formula  case  method  remark  min(apc, bpc, cpc) [Å]  pseudocubic lattice parameter bpc, with apc ≤ bpc ≤ cpc [Å]  max(apc, bpc, cpc) [Å]
monoclinic (P21/c) Hf0.5Zr0.5O2 with S on 6.25% of the anion sites  stress-free, one quasi-random Hf16Zr16O60S4 cell  r2SCAN  not checked against measurements  5.187  5.242  5.301
monoclinic (P21/c) Hf0.5Zr0.5O2 with La on 6.25% of the cation sites, Ga on 6.25% of the cation sites and compensating vacancies on 3.12% of the O sites  stress-free, one quasi-random Hf14Zr14La2Ga2O62 cell  PBEsol  not checked against measurements  5.134  5.191  5.296
tetragonal (P42/nmc) Hf0.5Zr0.5O2 doped with La on 6.25% of the cation sites, with compensating vacancies on 1.56% and uncompensated vacancies on 1.56% of the O sites  fully relaxed Hf15Zr15La2O62 supercell, one special quasi-random structure  r2SCAN  not checked against measurements; the tetragonal cell is distorted, and is tetragonal only on average  5.113  5.128  5.223
tetragonal (P42/nmc) Hf0.5Zr0.5O2 with Si on 6.25% of the cation sites  clamped to the polar phase's (001) plane at +1% biaxial strain, in its own lowest orientation, one quasi-random Hf15Zr15Si2O64 cell  PBEsol  not checked against measurements; the tetragonal cell is distorted, and is tetragonal only on average  5.015  5.068  5.336
tetragonal (P42/nmc) phase of ZrO2 doped with Mn on 3.12% of cation sites, with 1.56% of the O sites vacant for charge compensation  fully relaxed Zr31MnO63 supercell, one special quasi-random structure  PBEsol  not checked against measurements  5.071  5.071  5.167
tetragonal (P42/nmc) ZrO2 with Gd on 6.25% of the cation sites and compensating vacancies on 1.56% of the O sites  clamped to the polar phase's (001) plane at +2% biaxial strain, in its own lowest orientation, one quasi-random Zr30Gd2O63 cell  PBEsol  not checked against measurements; the tetragonal cell is distorted, and is tetragonal only on average  5.097  5.178  5.368
monoclinic (P21/c) HfO2 with La on 6.25% of the cation sites, Y on 6.25% of the cation sites and compensating vacancies on 3.12% of the O sites  stress-free, one quasi-random Hf28La2Y2O62 cell  HSE06  not checked against measurements  5.173  5.220  5.331
non-polar orthorhombic (Pbcn) HfO2 with Sn on 3.12% of the cation sites and uncompensated vacancies on 1.56% of the O sites  stress-free, one quasi-random Hf31SnO63 cell  LDA  not checked against measurements  4.886  5.144  5.633